crystal & theory & result \\
\hline
Pbcn Mo2C(010) on P-31m SrSb2O6(11-20), fit 2 & r²SCAN+rVV10 & shortest distance across 1.95 Å; interface dipole -0.0252 eV \\
P4/mmm FePd(101)/P4$_{2}$/n Ag$_{4}$SiO$_{4}$(110) stack & r²SCAN+rVV10 & shortest distance across 2.05 Å; interface dipole 0.751 eV \\
P6$_{3}$/mcm Ti$_{5}$Si$_{3}$(0001)/Pmn2$_{1}$ Cu$_{3}$PSe$_{4}$(010) stack & r²SCAN+rVV10 & shortest distance across 2.36 Å; interface dipole -1.97 eV \\
P$\bar{3}$m1 Co$_{2}$AlSi$_{2}$(0001)/Cmcm Ta$_{3}$N$_{5}$(001) stack & r²SCAN+rVV10 & shortest distance across 1.78 Å; interface dipole 1.79 eV \\
I4/mcm TiSb$_{2}$(101)/P2$_{1}$2$_{1}$2 Pd$_{7}$Se$_{4}$(010) stack & r²SCAN+rVV10 & shortest distance across 2.45 Å; contact potential -0.538 eV \\
I4/mmm MoSi$_{2}$(001)/C2/m In$_{2}$Si$_{2}$O$_{7}$(110) stack, lattice match 2 & r²SCAN+rVV10 & shortest distance across 1.71 Å; interface dipole 0.316 eV \\
Fm-3m Pt(111) on I41/amd ScVO4(101), fit 2 & r²SCAN+rVV10 & shortest distance across 2.17 Å; interface dipole 1.18 eV \\
Cmcm Nb$_{2}$B$_{3}$(010)/P$\bar{4}$3m Cu$_{3}$NbSe$_{4}$(110) stack & r²SCAN+rVV10 & shortest distance across 2.20 Å; interface dipole -1.27 eV \\
Fm-3m Cu(111) on P3121 B2O3(01-11) & r²SCAN+rVV10 & shortest distance across 2.29 Å; interface dipole 0.992 eV \\
Pm-3m LaZn(100) on P212121 Ag2SiO3(001) & r²SCAN+rVV10 & shortest distance across 2.29 Å; interface dipole -1.16 eV \\
Fm$\bar{3}$m Ag(100)/Fm$\bar{3}$m Li$_{2}$S(111) stack & r²SCAN+rVV10 & shortest distance across 2.59 Å; interface dipole 1.52 eV \\
I4/mmm Bi$_{2}$O$_{2}$Se(112)/Fd$\bar{3}$m Si(111) stack, lattice match 3 & r²SCAN+rVV10 & shortest distance across 1.64 Å \\
Fm-3m Al(111) on R-3 CaMgC2O6(10-11) & r²SCAN+rVV10 & shortest distance across 1.96 Å; interface dipole 1.44 eV \\
Imm2 Cu$_{2}$SnTe$_{3}$(101)/Fm$\bar{3}$m HfO$_{2}$(111) stack & r²SCAN+rVV10 & shortest distance across 2.04 Å; interface dipole 0.0462 eV \\
Pm$\bar{3}$m RuAl(110)/C2/m As$_{2}$Te$_{3}$(100) stack, lattice match 4 & r²SCAN+rVV10 & shortest distance across 2.33 Å; interface dipole 0.400 eV \\
Pnma GeSe(100)/Cmcm InPO$_{4}$(001) stack & r²SCAN+rVV10 & shortest distance across 1.85 Å \\